Calculated properties

Compound & Space group & Method & Result \\
\hline
SrCoN3 & C2/m & r²SCAN & number of 3d electrons per cobalt atom in filled states 7.3; centre of gravity of the occupied Co 3d states with respect to the top of the valence band -2.84 eV; number of 2p electrons per nitrogen atom in filled states 3.6; centre of gravity of the occupied N 2p states with respect to the top of the valence band -5.46 eV \\
V2PrK2RbO8 & P-3m1 & r²SCAN shifted to the HSE06 gap & long-wavelength refractive index 1.81; ε_∞ 3.28; real refractive index (589 nm) 1.85; long-wavelength refractive-index anisotropy 0.065; 589 nm birefringence 0.069; reciprocal dispersive power 29 \\
FeTbSi & P4/nmm & r²SCAN & absorptive part of the interband relative permittivity at 3 eV 11; absorptive part of the interband relative permittivity at 5 eV 8.6 \\
Y8Ge3Te4Se & R-3m & r²SCAN+rVV10 & ω_p 3.35 eV; Fermi-surface rms average of v_F 6.76 ×10⁵ m/s; product of electrical resistivity ρ and carrier mean free path λ 30.1 ×10⁻¹⁶ Ω m²; min. plasma freq. 3.09 eV; maximum plasma frequency 3.48 eV; resistivity × MFP along the best axis 28.7 ×10⁻¹⁶ Ω m² \\
MgBaGe & P213 & r²SCAN shifted to the HSE06 gap & long-wavelength refractive index 3.78; ε_∞ 14.3; real refractive index (589 nm) 4.19; direct absorption onset at α = 1 μm⁻¹ 1.35 eV; calculated excess of the optical onset over the energy gap 0.53 eV; direct absorption onset at α = 10 μm⁻¹ 1.41 eV \\
TeOF2 & P21 & r²SCAN & electron effective mass at 26° from the c axis 1.1 m0; electron mass in a direction 26° away from the perpendicular to the b–c plane 3.3 m0; electron effective mass m_e* along the b direction 4.3 m0 \\
Mg2La13 & P-1 & r²SCAN & enthalpy of formation -0.01 eV atom⁻¹ \\
Sn2PtBa & R-3m & r²SCAN & absorptive part of the interband relative permittivity at 3 eV 11; absorptive part of the interband relative permittivity at 5 eV 7.2 \\
Ti4SbAs2P & P-3m1 & r²SCAN & zz component of the Sb electric-field-gradient tensor in its principal axis system -6.34 ×10²¹ V/m²; antimony electric field gradient (EFG) asymmetry parameter 0.00; magnitude of the Sb quadrupole coupling constant 83.3 MHz; max. NQR freq. (Sb) 25.0 MHz; zz component of the As electric-field-gradient tensor in its principal axis system -1.25 ×10²¹ V/m²; arsenic electric field gradient (EFG) asymmetry parameter 0.00 \\
Pd2MoO6 & P42/mnm & r²SCAN & average net Bader charge per Pd atom 1.43 e; average net Bader charge per Mo atom 2.72 e; average net Bader charge per O atom -0.93 e \\
AuPdY & I4mm & r²SCAN & elastic shear modulus 35.8 GPa; Young's modulus 96.8 GPa; Poisson ratio 0.35; calculated density 10.8 g/cc; incompressibility K 107 GPa; universal anisotropy index A^U 0.78 \\
PbSr3Se4 & Pmmm & r²SCAN shifted to the HSE06 gap + spin-orbit coupling & long-wavelength refractive index 2.60; ε_∞ 6.75; real refractive index (589 nm) 3.33; long-wavelength refractive-index anisotropy 0.265; 589 nm birefringence 1.436; direct absorption onset at α = 1 μm⁻¹ 2.04 eV \\
FeLa4OS6 & P63mc & r²SCAN & mean atomic volume 22.2 Å3/atom \\
SnPdRhLaSb & P4/nmm & r²SCAN & g(E_F) 0.45 per eV per atom \\
PuPbLiO5 & C2/c & r²SCAN+U & unsigned on-site spin magnetic moment (Pu, w/ SOC) 1.02 Bohr magnetons \\
Rh4Zn2GaSn & P4/mmm & r²SCAN & calculated bandgap energy 0.00 eV \\